Simulation summary

We ran r2SCAN and r2SCAN+rVV10 on calcium phosphide (Ca$_3$P$_2$) [C2/m] and found that its static dielectric constant is 15.6.

When HfMoO$_4$ [C2/m] (T/K = 300) is calculated with r2SCAN+U, the frequency below which heat is carried (50%) is 83 cm-1 and the frequency below which heat is carried (90%) is 242 cm-1.

When gadolinium pyrosilicate (Gd$_2$Si$_2$O$_7$) [P2$_1$/c] (T/K = 600) is calculated with r²SCAN, the median free path (heat carriers) is 10 nm, the median speed (heat carriers) is 2.8 km/s and the median lifetime (heat carriers) is 3.4 ps.

We ran r²SCAN on Nd$_2$SiO$_4$Se [Pbcm] (T/K = 300) and found that its median free path (heat carriers) is 13 nm, its median speed (heat carriers) is 2.1 km/s and its median lifetime (heat carriers) is 6.1 ps.

When p-type conduction in fcc lanthanum trihydride is calculated with HSE06+SOC, the Seebeck coefficient at 300 K (doping 1e+18 per cm³) is 301 μV/K, the Seebeck coefficient at 300 K (doping 1e+19 per cm³) is 149 μV/K and the Seebeck coefficient at 300 K (doping 1e+20 per cm³) is 38 μV/K.

We ran r2SCAN+SOC on p-type conduction in lithium orthothioborate (Li$_3$BS$_3$) [Pnma] and found that its Seebeck coefficient at 600 K (doping 1e+18 per cm³) is 748 μV/K, its Seebeck coefficient at 600 K (doping 1e+19 per cm³) is 550 μV/K, its Seebeck coefficient at 600 K (doping 1e+20 per cm³) is 353 μV/K and its Seebeck coefficient at 600 K (doping 1e+21 per cm³) is 165 μV/K.

When NH$_4$NaSO$_4$·2H$_2$O [P2$_1$2$_1$2$_1$] is calculated with r2SCAN+rVV10 and r2SCAN, the electron Frohlich coupling is 3.25, the electron polaron binding is 196 meV, the electron polaron mass is 1.1 m_e, the hole Frohlich coupling is 15.6 and the mean longitudinal polar phonon is 58 meV.

We ran r²SCAN on Bi2Ga2Al2O9 [Pbam] (at 600 K) and found that its median free path (heat carriers) is 30 nm, its median speed (heat carriers) is 2.6 km/s and its median lifetime (heat carriers) is 11 ps.

When p-type conduction in La$_2$N$_2$Se [C2/c] is calculated with r2SCAN+SOC (remark: The undoped crystal's own electrons and holes change the coefficient by 10 μV/K or more up to 10¹⁹ per cm³ at 900 K, and the second set's often at heavier doping and lower temperature too. Those values hang on the gap, and on giving electrons and holes the same relaxation time. r2SCAN usually makes a gap too narrow. HSE06 gives these bands a gap of 1.28 eV), the Seebeck coefficient at 900 K (doping 1e+18 per cm³) is 281 μV/K, the Seebeck coefficient at 900 K (doping 1e+19 per cm³) is 518 μV/K, the Seebeck coefficient at 900 K (doping 1e+20 per cm³) is 342 μV/K and the Seebeck coefficient at 900 K (doping 1e+21 per cm³) is 152 μV/K.

We ran r2SCAN+SOC on p-type conduction in kotoite-type cadmium orthoborate and found that its Seebeck coefficient at 900 K (doping 1e+18 per cm³) is 733 μV/K, its Seebeck coefficient at 900 K (doping 1e+19 per cm³) is 535 μV/K, its Seebeck coefficient at 900 K (doping 1e+20 per cm³) is 339 μV/K and its Seebeck coefficient at 900 K (doping 1e+21 per cm³) is 164 μV/K.

When p-type conduction in xenotime-type scandium arsenate is calculated with HSE06+SOC, the highest power factor over relaxation time (300 K) is 22 ×10¹⁰ W/(m K² s), the highest power factor over relaxation time (600 K) is 47 ×10¹⁰ W/(m K² s) and the highest power factor over relaxation time (900 K) is 59 ×10¹⁰ W/(m K² s).

We ran r²SCAN on ZnBeS$_2$ [I$\bar{4}$2d] and found that its electronic permittivity is 5.23, its ionic permittivity is 2.79, its refractive index is 2.29, its birefringence is 0.029, its reflectance below the gap is 0.153 and its electronic polarisability is 9.39 Å³ per formula unit.